1. rearranged bare (010)-oriented beta-Ga₂O₃ surface that has adsorbed 2.9 × 10¹⁴ HCl molecules/cm², lateral cell area of 1.37 nm²: r²SCAN+rVV10 (remark: from a provisional projection) baseline mean ICOHP per surviving O–Ga back bond, prior to modification, surface O that goes on to bond 1 added H -6.89 eV, ⟨ICOHP⟩ of intact O–Ga backbonds, after modification, surface O with 1 added H -4.71 eV